Task: estimate the GGA-PBEsol result for the (110) surface plane of monoclinic Au5Ag [C2/m, no. 12] (film thickness 5.4 Å).
Answer: work function 5.08 eV

Q: What does GGA-PBE give for neutral cobalt on the magnesium site (CoMg) in cubic Mg2CoO4 [Fd-3m, no. 227] (28-site supercell)?
A: The mean outward shift of the defect site's first shell of neighbours is -0.149 Å and the largest shift of a host atom is 0.155 Å.

Q: What does LDA give for In3GaP4 [P-43m]?
A: The volume is 23.4 Å³/atom.

Q: What does MACE-MPA-0 (machine-learned potential) give for a neutral S vacancy (site 1 of 4) in NbW2SnS8 [P-6m2] (36-atom cell, from the pure elements) (remark: doubtful: it includes the strain energy of another functional's geometry)?
A: The formation energy is 3.07 eV.

Task: estimate the GGA-PBEsol result for the (100) surface plane of tetragonal La2Rh2Cd [P4/mbm, no. 127] (film thickness 7.6 Å).
Answer: mean distance to the nearest neighbour 2.687 Å, distance between the film's outermost nuclei 6.605 Å and shortest distance between two atoms 2.647 Å

Q: What does GGA-PBEsol give for the (100) surface of TaWMo [Fmm2] (7.9 Å film)?
A: The work function is 4.17 eV.

Task: estimate the MACE-MPA-0 (machine-learned potential) result for orthorhombic Cd2SSe [Pmn21, no. 31].
Answer: volume 28.2 Å³/atom

Q: What does GGA-PBEsol give for a slab model of the (11-20) surface of CdSiP2 (thickness ≈ 8 Å, indices referred to the ordered cell, As substituted for the outermost P)?
A: The calculated band gap is 0.48 eV.